Formula, Symmetry, Case, Theory, Result
orthorhombic Mo2C, "Pbcn, No. 60", (111) facet, the study of adsorption in HSE06 (starting from r2SCAN's structures), H adsorption energy (HSE06) -1.05 eV; Cl adsorption energy (HSE06) -2.41 eV; E_ads(H) − E_ads(Cl) (HSE06) 1.36 eV
cubic Rh7Ga, "Fm-3m, No. 225", -, DFT-r2SCAN, formation energy per atom -0.18 eV per atom
monoclinic La2MnVO6, "P21/c, No. 14", -, DFT-r2SCAN, modulus of rigidity 54 GPa; Young's modulus 146 GPa
Ga3SiCN3, Pm, -, "the study of doping limits (r2SCAN, against HSE06's band edges)", "n-type doping limit below the conduction band minimum 0.93 eV; p-type pinning energy relative to the VBM 2.14 eV; max(n-type doping limit below CBM, p-type doping limit above VBM) 2.14 eV"